LuAuSTe (space group R-3m) | rVV10 | minimum optical phonon frequency ω_min at the Γ point (imaginary modes negative): 18.83 1/cm
half-Heusler ZrPdSn | GLLB-SC | calculated Eg: 0.49 eV
monoclinic GeSiN2O (space group Cm, No. 8), +1% biaxial strain parallel to (001) | BLYP | calculated Eg: 3.75 eV
monoclinic Pd2B (space group C2/m, No. 12), with the lattice vectors of Ni2B | HSE06 hybrid DFT | calculated Eg: 0.00 eV
tetragonal ZrAgGe2 (space group P4/nmm, No. 129) | DFT (PBEsol) | minimum optical phonon frequency ω_min at the Γ point (imaginary modes negative): 81.21 1/cm
monoclinic TiTa (space group P21/m, No. 11) | DFT (PBEsol) | lattice constant a: 2.845 angstrom | cell length b: 4.501 angstrom | lattice constant c: 5.424 angstrom | D_calc: 11.09 g/cm^3 | mean nearest-neighbour (NN) spacing: 2.787 angstrom | angle between the a and c axes of the conventional cell: 99.35 °
L12 AuPd3 (space group Pm-3m) | r2SCAN+SOC | DOS near EF (about ±0.2 eV): 1.280 states/eV per atom
ZrTiS4 (space group Imma) | DFT (PBEsol) | formation energy referenced to the Fd-3m phases of TiS2 and ZrS2: 14.00 meV atom⁻¹